Simulation summary

Calculations on the neutral point defect $\mathrm{H_{i}}$ in CuRbCl$_3$ (space group No. 15) (40-atom host supercell) with PBEsol yield a largest host-atom relaxation distance of 0.654 Å.
With MACE-MPA-0 (machine-learned potential), we obtain for AgPd$_2$W (space group No. 123) an E$_{form}$ of -0.05 eV per atom.
With HSE06, we obtain for the neutral point defect $\mathrm{V_{Ag}}$ in AuAgBaS$_2$ (space group No. 12) (relative to the pure elements, supercell of 30 atoms) (remark: doubtful: it includes the strain energy of another functional's geometry) a defect formation energy of 1.07 eV.
With HSE06, we obtain for the neutral point defect $\mathrm{V_{Si}}$ in Pd$_5$YCaSi$_2$ (space group No. 123) (36-atom host supercell) an electronic DOS in a window of about ±0.4 eV centered on the Fermi energy of 0.361 states/eV per atom.
Calculations on the RhZrMg$_2$ (100) surface (space group No. 139) (8.6 Å thick layer) with PBEsol yield an electronic DOS in a window of about ±0.2 eV centered on the Fermi energy of 0.762 states/eV per atom.
Calculations on Sn$_3$Pt$_2$PdSc$_3$ (space group No. 189) with PBEsol yield an electronic DOS in a window of about ±0.4 eV centered on the Fermi energy of 0.379 states/eV per atom.
With PET-OMat-S (machine-learned potential), we obtain for the AgNiZr$_4$ (101) surface (space group No. 124) (4.1 Å thick layer) a surface energy γ of 1.50 J m-2.
Calculations on the La$_2$AsSe (001) surface (space group No. 141) (12.1 Å thick layer) with MS1 yield an electronic DOS in a window of about ±0.2 eV centered on the Fermi energy of 0.388 states/eV per atom.
With AM05, we obtain for Zr$_5$Te$_6$ (space group No. 164) (remark: doubtful: it includes the strain energy of another functional's geometry) an E$_{form}$ of -0.93 eV per atom.
With r2SCAN, we obtain for the ZnMgSrGe$_2$ (100) surface (space group No. 119) (4.4 Å thick layer) a surface energy γ of 0.84 J m-2.
With rigid-ion Morse (force field), we obtain for ordered Ba$_{1.5}$Sr$_{0.5}$MgSi$_2$O$_7$ (space group No. 8) a ΔH$_{mix}$ relative to Ba$_2$MgSi$_2$O$_7$ (P$\bar{4}$21m) and Sr$_2$MgSi$_2$O$_7$ (P$\bar{4}$21m) of -0.963 meV atom⁻¹.
Calculations on the NiCr$_4$V$_5$ (110) surface (space group No. 123) (4.1 Å thick layer) with HSEsol yield a calculated E$_{gap}$ of 0.00 eV.
Calculations on YNbO4 (space group I41/amd) with LAK yield a hole conductivity effective mass (directional harmonic mean) of 1.576 m₀.
Calculations on the (11-20) surface of B4P2AsSb (space group R3m) (8.4 Å film) with LDA yield an ionisation energy of 5.24 eV.
Calculations on Ga$_2$Ta$_5$C$_3$ (space group No. 166) with SevenNet-l3i5 (machine-learned potential) yield an elastic tensor component C$_{44}$ of 87.90 GPa and a ν (Hill average) of 0.332.
With vdW-DF2, we obtain for Na substituting for Ta in B-Ta2O5 (space group C2/c) (1 in 8) (remark: doubtful: it includes the strain energy of another functional's geometry) a substitutional energy of 11.74 eV.
Calculations on RhFe$_4$Zr$_5$ (space group No. 123) with PBEsol yield an electronic DOS in a window of about ±0.2 eV centered on the Fermi energy of 0.647 states/eV per atom, a spin polarisation of the electronic states near the Fermi level of 36.81 %, a G$_{Hill}$ of 53.45 GPa, an E$_{Hill}$ of 145.1 GPa, an elastic tensor component C$_{11}$ of 265.8 GPa and an elastic tensor component C$_{12}$ of 107.3 GPa.
With HSE06, we obtain for orthorhombic RuB$_2$ (remark: doubtful: it includes the strain energy of another functional's geometry) an E$_{form}$ of -0.39 eV per atom.
With HSE06, we obtain for the point defect $\mathrm{Al_{Ga}}$ (next to 4 Sb) in Ga$_7$P$_2$As$_2$Sb$_3$ (space group No. 1) (1-in-14 replacement) a substitutional energy of -0.03 eV.
Calculations on the point defect $\mathrm{Ta_{Ti}}$ in GaTiMg$_2$ (space group No. 123) (1-in-8 replacement) with PET-OMat-S (machine-learned potential) yield a substitutional energy of 0.85 eV.
Calculations on chalcopyrite SnCdAs$_2$ (space group No. 122) with HSE06 yield a calculated largest energy gap near the Fermi level of 0.207 eV and a calculated HOMO-LUMO gap of 0.207 eV. In experiments on it, the band gap is 0.26 eV (chalcopyrite, 298 K).
With PET-OMAD-S (machine-learned potential), we obtain for a neutral Ag-on-Ca antisite in Ca3Ag3As2Sb (space group P31m) (27-atom cell, from the pure elements) a defect formation energy of 2.91 eV.
Calculations on gamma-MoCuO$_4$ with SOGGA (remark: doubtful: it includes the strain energy of another functional's geometry) yield an E$_{form}$ of -1.47 eV per atom.
With LDA, we obtain for the (010) surface of MgCoAs (space group Pnma) (9.8 Å film) an E$_{vac}$ − E$_F$ of 4.49 eV.